{"compound": "cubic In2O3", "system": "Si on the In site paired with N on the O site, charge +3, spin 1/2, on the In site with 6 O at a mean 2.19 Å, about C1 symmetry, nucleus: In with 6 O at 2.11 to 2.35 Å, 3.22 Å from the atom with the most spin", "method": "PBEsol on HSE06 geometries", "remark": "the isotropic part lacks core polarization", "¹¹⁵In isotropic hyperfine constant [MHz]": 55.7, "¹¹⁵In anisotropic HF coupling A_aniso (A∥ = A_iso + 2A_aniso) [MHz]": 6.30}